PBEsol run on hydroxylated α-cristobalite SiO2(101) (single silanols, 4.9 OH/nm²), band of the antisymmetric Mo-Cl stretch of Cl bonded to Mo (one mode per cell) at the reacting site after the step O-MoCl4* + H2O → O-MoCl3(OH)* + HCl (earlier: MoCl5 binds at O-H and loses Cl as HCl), cell covering 1.6 square nanometres (remark: such values missed their lab check in r2SCAN+rVV10; the product may have lower forms; less sure, as it couples to atoms that were held) finished: harmonic wavenumber = 393 cm-1
rev-vdW-DF2 run on otherwise H-covered Si(001)-2×1, with its top layer of Ge, band of the wag of BH2 bonded to two Ge (one mode per cell) at the reacting site after the step B2H6(g) → BH3* + BH3(g) (at the two atoms of one dimer (bare Ge and bare Ge)), cell covering 2.4 square nanometres (remark: the product may have lower forms) finished: harmonic wavenumber = 709 cm-1
PBEsol run on clean (0001) surface of the β polymorph of Si3N4, band of the symmetric C-H stretch of CH3 bonded to N (3 modes per cell) at the reacting site after the step Hf(NEtMe)4 → Hf(NEtMe)3* + NEtMe*, cell covering 1.5 square nanometres (remark: such values missed their lab check in r2SCAN+rVV10; the product may have lower forms) finished: harmonic wavenumber (intensity-weighted mean) = 2887 cm-1